Calculated properties

zinc aluminate spinel
functional: r²SCANh
computed direct band gap: 5.79 eV
volumetric mass density: 4.65 g/cm3
decomposition energy ΔE_d (compound minus competing phases): -67 meV/atom
lab value: density = 4.607 g/cm³ (spinel, calculated from cell)

CuGeAsTe (Pca21)
functional: r²SCAN+rVV10
magnetization M: 0.00 μ_B/atom